Calculated properties

We ran r2SCAN+rVV10 with PBEsol's Born charges and ε∞ on rutile TiO₂ codoped with 2 In_Ti and 1 Mo_Ti per 16 f.u. (lowest arrangement found, stress-free, space group P1, the ideal rutile cell's axes a ≤ b, single domain at 0 K and fixed strain) (remark: this method missed its lab check; the rutile cell can't hold a distortion that may lower it; undoped rutile TiO2 comes out much too soft) and found that its smallest eigenvalue of the static dielectric tensor is 52.3, its middle eigenvalue of the static dielectric tensor is 116 and its largest eigenvalue of the static dielectric tensor is 186.

We ran r2SCAN+rVV10 with PBEsol's Born charges and ε∞ on the perovskite polymorph of KTaO₃ ((111) film at 0% biaxial strain, space group Pm-3m, pseudocubic axes a ≤ b ≤ c, single domain at 0 K and fixed strain) (remark: this method missed its lab check; the soft mode is very sensitive to the pseudopotentials) and found that its smallest eigenvalue of the static dielectric tensor is 221, its middle eigenvalue of the static dielectric tensor is 223 and its largest eigenvalue of the static dielectric tensor is 223.